Calculated properties

With DFT-PBEsol, we obtain for a neutral native Hf interstitial (Hf$_\text{i}$) in ordered Hf$_{0.75}$Zr$_{0.25}$O$_{2}$ (I-42m, No. 121) (24-atom host supercell) a greatest distance moved by any host atom of 2.422 Å.